the reaction chd* → cyclo[CH2CHCHCHCHCH]* + H* on Mo(110) precovered with 10.7 H per nm², 1.12 nm² cell, chd: 1,3-cyclohexadiene by harmonic transition-state theory on r2SCAN+rVV10//rev-vdW-DF2 (remark: the same calculation in rev-vdW-DF2 missed its lab check on clean surfaces' barriers; any barrier to entering the layer is left out; may be too fast, as any rise to the separated fragments isn't counted) → log10 of the reactive sticking coefficient at 300 °C, neglecting site blocking by the layer 0.0
reaction Ru(cymene)(chd)* → Ru(chd)* + cymene* on Ru(0001) precovered with 10.1 H per nm², 1.59 nm² cell, chd: 1,3-cyclohexadiene, cymene: p-cymene by harmonic transition-state theory on optB88-vdW//rev-vdW-DF2 (remark: the same calculation in rev-vdW-DF2 missed its lab check on clean surfaces' barriers; the search may have missed a lower arrangement of the layer; the path may rise further; any barrier to entering the layer is left out; only an estimate, as no saddle converged; may be too fast, as any rise to the separated fragments isn't counted) → log10 of the reactive sticking coefficient at 300 °C, neglecting site blocking by the layer -1.1